triclinic Fe2B2O5 (P-1, no. 2), (1 0 -2) surface, terminated by O over O and Fe2B2O, from the bulk band edges | HSE06 hybrid DFT | VBM depth below vacuum: 5.12 eV
monoclinic PtP2O7 (P21/c, no. 14), (0 1 0) surface, terminated by a half layer of Pt over O, from the bulk band edges | HSE06 hybrid DFT | VBM depth below vacuum: 8.54 eV
BaNbF7 (P21/m), (010) surface, ending in F over F and BaNbF3, from the bulk band edges | r2SCAN meta-GGA | VBM depth below vacuum: 9.51 eV
tetragonal AgCuCdSiTe4 (I-4, no. 82), (0 0 1) surface, terminated by a half layer of AgCu over 2 Te, from the bulk band edges | HSE06 hybrid DFT | VBM depth below vacuum: 4.88 eV